Al(CH3CH(CH2)CH3)3 → Al(CH3CH(CH2)CH3)2 + CH3CH(CH2)CH3 (all species adsorbed, IrAl(110), Al/Ir termination) by harmonic transition-state theory on RPBE//rev-vdW-DF2 (remark: no saddle, as the path falls straight to the products) → log10 k_b (s⁻¹ per site, unit coverages) at 300 °C 3.4, log10 of the probability of reaction per surface impingement from the gas at 300 °C -9.7
a-InGaZnO (In:Ga:Zn = 4:2:3), O atom (neighbours Zn at 1.89 Å (which has 4 O), Zn at 1.96 Å (4 O), In at 2.19 Å (6 O), In at 2.39 Å (6 O); 2.31 Å from the defect) with the most spin in its sphere at interstitial H (charge 0; as H on metal; nearest metals Zn at 1.8 Å, In at 2.0 Å, Zn at 3.1 Å, In at 3.1 Å and Zn at 3.1 Å) by DFT (r2SCAN) (remark: a learned potential made the glass; the structure isn't a minimum in HSE06; this form is never the stable one in HSE06) → s-orbital spin population in the atom's PAW sphere 0.005 electrons, spin-up minus spin-down p occupancy of the atom's PAW sphere 0.204 electrons
reaction LaHCl2(g) → LaHCl(g) + Cl(g) by CCSD(T)//ωB97X-D3(BJ) (remark: not checked against measurements) → bond dissociation energy at 0 K 5.29 eV
a-InGaZnO (In:Ga:Zn = 1:4:1), O atom (bonded to 2 Ga and 1 Zn; 3.07 Å from the defect) at an O vacancy holding one H (charge -1; as H on metal; the missing O was bonded to 3 Ga; nearest metals Ga at 1.8 Å, Ga at 2.2 Å, Ga at 2.4 Å, Ga at 2.8 Å and Zn at 3.2 Å) by DFT (r2SCAN) (remark: such values missed their lab check; a learned potential made the glass; it may ionize in a larger cell; metals trap two of the electrons, and in HSE06 such forms are almost never as stable as charge +1) → ¹⁷O quadrupole coupling constant (C_Q) 5.01 MHz, η_Q 0.59
interstitial O in a stack of amorphous ZrO2 between TiN(001) electrodes with 5.2 more O per nm², 2.3 Å inside the electrode from interface 1, 8.6×10¹³ per cm² by DFT (r2SCAN) (remark: one site in one model; the defect moves or rebonds away from this site) → length of the shortest bond formed by the O atom, with Ti 2.1 angstrom, Bader charge of the O atom -1.41 e
La-doped polar orthorhombic Hf0.5Zr0.5O2 (Pca2₁) with La on 6.25% of cation sites and charge-compensating vacancies on 1.56% of O sites, (111) film at +1% biaxial strain, one quasi-random Hf15Zr15La2O63 cell, lowest unconstrained path found for polarization reversal in 32 formula units by HSE06 on r2SCAN+rVV10 geometries (remark: not checked against measurements; may be too low) → barrier height for polarization switching 28.4 meV per formula unit
boron–molybdenum neutral-atom pair in isolation, lowest electronic state found, head-on collision, by centre-of-mass energy by scalar-relativistic ωB97M-V (remark: not checked against measurements) → closest-approach distance at 1 eV 1.403 angstrom, closest-approach distance at 3 eV 1.335 angstrom, closest-approach distance at 10 eV 1.198 angstrom, closest-approach distance at 30 eV 1.015 angstrom, closest-approach distance at 100 eV 0.790 angstrom, closest-approach distance at 300 eV 0.579 angstrom
bare Rh(111), reaction Hf(NMe2)4 → Hf(NMe2)3* + NMe2* (dissociative adsorption), 0.99 nm² cell by r2SCAN+rVV10 (remark: r2SCAN+rVV10's magnetism here may be an artefact) → zero-point correction to E_ads before reaction 0.01 eV, zero-point correction to ΔE_rxn, from the separated reactants to the product 0.00 eV